Crystal; Case; Method; Remark; Result
amorphous HfO2 with 6.7 OH per nm²; "reaction O-[C3H9Si]* + HfI4 → O-HfI3* + [C3H9Si]I at a full inhibitor layer of (dimethylamino)trimethylsilane (bound by SiMe3(NMe2) + H* → SiC3H9* + C2H7N; 2.5 per nm²), 1.19 nm² cell, gas at 10 Pa"; transition-state theory on HSE06-D3(BJ)//r2SCAN+rVV10; "not checked against measurements; one patch of a glass that a learned potential made; with estimated vibrations"; "log10 of the net rate per site in s⁻¹, ignoring competing reactions (150 °C) -15.1; log10 of the net rate per site in s⁻¹, ignoring competing reactions (250 °C) -9.8; log10 of the net rate per site in s⁻¹, ignoring competing reactions (350 °C) -7.7"
amorphous SiO2 with 4.1 OH per nm²; "reaction O-H* + MoO2Cl2 → O-MoO2Cl* + HCl at a full inhibitor layer of benzoic acid (bound by PhCOOH + OH* → C7H5O2* + H2O; 3.4 per nm²), 1.45 nm² cell"; ωB97M-V//r2SCAN+rVV10; "not checked against measurements; one patch of a glass that a learned potential made; the slab has a lower form"; "transition-state energy (relative to the separated reactants) 1.04 eV; activation barrier (from the adsorbed state) 1.58 eV; reaction energy (from the separated reactants to the adsorbed products) 0.86 eV; reaction energy (from the separated reactants to the separated products) 0.61 eV"
pristine TiN(100); "bis(ethylcyclopentadienyl)ruthenium adsorbed on a full inhibitor layer of ethanethiol (bound by EtSH → C2H5S* + ½ H2; 5.0 per nm²), cell footprint 1.78 nm², gas pressure set to 10 Pa"; transition-state theory on optB88-vdW//r2SCAN+rVV10; "not checked against measurements; with estimated vibrations"; log10 of the equilibrium fractional coverage by the intact molecule, ignoring reactions (250 °C) -7.5